Simulation summary

- Si (Fd-3m) with Se on 0.781% of the Si sites (3.9×10²⁰ cm⁻³), periodic array of neutral dopants, at the undoped r2SCAN lattice, no spin-orbit coupling: HSE06 on r²SCAN geometries (remark: not checked against measurements; its carriers are neither clearly free nor bound) theoretical mean energy of the impurity band in the gap (above the valence band edge) 0.94 eV, theoretical bottom of the impurity band in the gap (above the valence band edge) 0.64 eV, theoretical top of the impurity band in the gap (above the valence band edge) 1.02 eV, filling of the impurity band in the gap 97 %, share on Se of the impurity band in the gap 12 %, share on Se's neighbors of the impurity band in the gap 33 %